First-principles data

Crystal; Space group; Case; Method; Remark; Result
rutile GeO2; P42/mnm; complex of a Ge monovacancy and As incorporated on the Ge sublattice, charge -2, spin 1/2, about C1 symmetry, nucleus: O with 2 Ge at 1.91 to 1.92 Å, with the most spin; DD-PBE0 on HSE06 geometries; -; "isotropic ¹⁷O hyperfine constant A_iso -51.1 MHz; anisotropic ¹⁷O hyperfine coupling constant b (A∥ = a + 2b) -134 MHz; e²qQ/h for ¹⁷O -13.6 MHz; atomic spin population (Voronoi partitioning) 0.896 electrons"
Ti2CN; I41/amd; In migration by the vacancy mechanism, an ordered alloy, on Ti's site, paired with a vacancy of Ti; DFT-r2SCAN; not checked against measurements; solute–vacancy binding energy (positive = attractive) 0.14 eV
Hf0.75Zr0.25O2, tetragonal, S.G. P42/nmc, 6.25% of cation sites occupied by Si; -; fully relaxed, single Hf23Zr7Si2O64 SQS; DFT-HSE06; "the same calculation in r2SCAN+rVV10 missed its lab check; the tetragonal cell is distorted, and is tetragonal only on average; the cell is held, and may deform if free"; "mean static dielectric constant at fixed strain 39.3; smallest principal static relative permittivity, strain-clamped 19.9; middle eigenvalue of the static dielectric tensor at fixed strain 42.0; largest principal low-frequency dielectric constant, clamped (fixed strain) 56.0"
amorphous Ga-Zn-O with Ga:Zn = 1:5; -; "O atom (bonded to 4 Zn; 3.49 Å from the defect) at an O vacancy (charge +2; the missing O was bonded to 4 Zn; nearest metals Zn at 2.1 Å, Zn at 2.4 Å, Zn at 2.6 Å, Zn at 3.0 Å and Ga at 3.2 Å)"; DFT-r2SCAN; "such values missed their lab check; a learned potential made the glass; includes a lasting rearrangement of the glass"; "¹⁷O quadrupolar coupling constant C_Q 3.09 MHz; quadrupole asymmetry parameter η 0.24"